First-principles data

Sc2InGaN4 (scandium indium gallium nitride) [Imm2] by PET-OMat-S (machine-learned potential) => energy relative to the Amm2 order -13.44 meV/atom